crystal & space group & case & method & remark & result \\
\hline
aqueous reaction of the HF$_2$⁻ ion with ZrF$_3$–OSi(OH)$_3$ (a molecular model of zirconium silicate) to cleave the Zr–O linkage & - & 3 added explicit waters, c(etchant) = 1 mol/L, via initial addition of the new group to the metal & LC-ωPBE-D3(BJ)/SMD//B3LYP-D4 & this method missed its lab check; in ωB97M-V/SMD it lies below a neighboring minimum, so is no barrier from that side; includes the metal's uptake of water; the metal may hold too few waters; forms with a further bridge, which can be much lower, were left out & Gibbs energy of the third transition state relative to the separated reactants (H transfer, 25 °C) -114.8 kJ/mol \\
hydrogen interstitial in a-SnO$_2$ & - & site mean, E$_F$ set to the CBM, μ = ½E(H$_2$) & DD-PBE0 & a learned potential made the glass; not checked against measurements; some of its traps are shallow in r2SCAN, and may ionise in a larger cell & formation energy (charge -1) -0.13 eV \\
ferroelectric LiNbO3 & R3c & Mn on Li's site & r2SCAN with HSE06 band edges & less sure for a partly filled d or f shell; the host's gap is unsure; this method missed its lab check & transition level above valence band (+3/+2) 2.73 eV; transition level below conduction band (+3/+2) 2.31 eV; transition level above valence band (+2/+1) 2.97 eV; transition level below conduction band (+2/+1) 2.06 eV; transition level above valence band (+1/0) 4.71 eV; transition level below conduction band (+1/0) 0.32 eV \\
polar orthorhombic (Pca21) ZrO2 with La on 6.25% of the cation sites and Ta on 6.25% of the cation sites & - & clamped to the polar phase's (001) plane at +2% biaxial strain, in its own lowest orientation, one quasi-random Zr28La2Ta2O64 cell & r²SCAN & not checked against measurements & shortest edge of the pseudocubic cell 5.054 Å; middle edge of the pseudocubic cell 5.210 Å; longest edge of the pseudocubic cell 5.415 Å \\
W & Im-3m & randomly placed Cl atoms on W sites, 12.0 per 100 lattice sites & r2SCAN on PBEsol geometries & the lattice partly rebuilt itself on relaxing & density of states at the Fermi level 0.47 states/(eV atom) \\
reaction of the F⁻ ion with Si(SiH$_3$)$_3$-H (a cluster model of Si) in water that breaks the Si-H bond & - & no additional explicit waters, 1 M etchant, associative pathway & ωB97M-V/C-PCM//B3LYP-D4 & this method missed its lab check; with so few waters the separated reactants lie too high, so the etchant seems too reactive & Gibbs energy of the reactant complex relative to the separated reactants (25 °C) -3.7 kJ/mol; Gibbs energy of the intermediate relative to the separated reactants (adduct, 25 °C) -27.8 kJ/mol; Gibbs energy of the product complex relative to the separated reactants (25 °C) 69.2 kJ/mol \\
[Pb(SO$_4$)(OH)(H$_2$O)]⁻ anion in water & - & distorted trigonal pyramidal, singlet, ligand bound by 1 sulfuryl O; ligand, in any protonation state: sulfate & B3LYP-D4/C-PCM with no outer waters & - & bond length from Pb to the ligand's sulfuryl O 2.388 Å; bond length from Pb to hydroxide 2.214 Å; bond length from Pb to water 2.531 Å \\
Si2CN4 & Aea2 & Ru on Si's site & r2SCAN with HSE06 band edges & - & zero phonon line (hole capture at charge -1) 2.93 eV; relaxation energy (hole capture at charge -1) 1.00 eV; mean phonon energy (hole capture at charge -1) 79 meV; classical barrier to nonradiative capture (hole capture at charge -1) 0.92 eV; emission width at 300 K (hole capture at charge -1) 0.69 eV \\
HfSiO4 & I41/amd & F on O's site next to F on O's site, charge +1, spin 1/2, about C2 symmetry, nucleus: Hf with 8 O at 2.11 to 2.31 Å, 5.52 Å from the atom with the most spin, mean of 2 alike & HSE & this charge is never the stable one; the isotropic part lacks core polarization & isotropic ¹⁷⁷Hf hyperfine coupling a 2.27 MHz; axial ¹⁷⁷Hf hyperfine coupling b (A∥ = a + 2b) 0.12 MHz \\
Zr-segregated Cu(111)/3C-SiC($\bar{1}$$\bar{1}$$\bar{1}$) coincidence interface, C-terminated & - & one solute atom per 0.72 nm², with SiC strained -1.4% and -1.4% to fit a 13:9 surface-cell match at 13.9° rotation & r²SCAN & this method missed its lab check; an idealized interface, with no sites tried inside the SiC & Rice-Wang change in the work of separation per solute atom (negative if embrittling) (solute on the Cu fracture surface) 1.68 eV; change in the work of separation per area (solute on the Cu fracture surface) 0.37 J/m² \\
V_O+H near the a-Al$_2$O$_3$/ZnO(11$\bar{2}$0) interface & - & at a depth of 0.5 Å in the ZnO from interface 1 & HISS & one site in one model; the passivant doesn't stay bonded at the defect; its depth differs with its charge; not checked against measurements & passivation reaction energy (negative if exothermic) exchanging atoms with H2 molecules (Fermi level at mid-gap of ZnO) -1.58 eV \\
additional niobium atom in the amorphous Si$_3$N$_4$ matrix & - & q = +4, ensemble mean over amorphous models, lowest-energy site in each & r²SCAN & a learned potential made the glass; the guest binds to a flaw of the glass in some cells & Bader charge of Nb 2.21 e; net spin moment 1 μB \\
alpha-Al$_2$O$_3$ & R$\bar{3}$c & Ca–Ge defect pair (Ca$_\text{Al}$–Ge$_\text{Al}$), minimum-energy configuration at every charge state & DD-r2SCAN & not checked against measurements & transition level above valence band (+1/0) 1.64 eV; pressure coefficient of the transition level's height above the valence band (+1/0) -4 meV/GPa; pressure coefficient of the transition level's depth below the conduction band (+1/0) 54 meV/GPa \\
adsorbate-free Au (111) facet & - & surface Au atom (bonded to 9 Au, and to Si of the adsorbate; 0.1 Å above the adsorbate-free surface's top heavy atom) beside the adsorbed product of the step SiH2Cl2 → SiH2Cl* + Cl*, surface concentration Γ = 0.86 nm⁻² & RPBE ΔSCF on r2SCAN+rVV10 geometries & its lab check passed, but had no case like this; the real surface's full reconstruction is left out; the product may have lower forms & core-level Au 4f7/2 binding energy (from the Fermi level, calibrated to one measured line) 84.27 eV; core-level Au 4f7/2 binding-energy shift (relative to the substrate's own line) 0.32 eV \\
Re_2 cluster supported on a MoTe$_2$ monolayer & - & lowest-energy structure found, unreacted with the surface & rev-vdW-DF2 & the same calculation in r2SCAN+rVV10 missed its lab check; rests on an intact structure that is metastable against reacting with the surface & energy per atom relative to the bulk metal 4.91 eV; binding energy per atom against free atoms (positive if bound) 3.17 eV \\
rearranged form of bare monoclinic HfO2(001), then modified (O replaced by S: 11.4 per nm²) & - & recoil ejection of S from the surface, kick along the outward normal to the S atom, which has 6 S-Hf bonds to the surface and lies 1.84 Å below the highest atom, 1.06 nm² cell at 0 K & r2SCAN+rVV10 on r2SCAN geometries & not checked against measurements & frozen-atom removal energy (to take neutral S far away with every atom frozen) 6.87 eV \\